RPBE predicts that the Σ75 (7-51)[11-2] symmetric tilt grain boundary in fluorite CoSi2 (remark: not checked against measurements; may include another fault beside the boundary; a lower structure may exist; may depend on the cell's size) has a separation energy of 2.23 J m⁻².

LAK on r²SCAN geometries gives an H atom (neighbours Ga at 1.57 Å (which has 3 O); nearest O at 2.49 and 2.64 Å) at an O vacancy holding one H (charge 0; as H on metal; the missing O was bonded to 1 In and 2 Ga; nearest metals In at 2.0 Å, Zn at 2.2 Å, In at 3.1 Å, Ga at 3.2 Å and Ga at 3.2 Å) in amorphous In-Ga-Zn oxide (In:Ga:Zn = 2:3:1) (remark: not checked against measurements; a learned potential made the glass; this form is never the stable one in HSE06) a Fermi contact term of the ¹H hyperfine interaction of 3.7 MHz, a ¹H HFCC (smallest-magnitude principal component) of 2.9 MHz, a ¹H A-tensor principal value (middle by absolute value) of 3.1 MHz and a strongest principal hyperfine coupling to the hydrogen-1 nucleus of 5.1 MHz.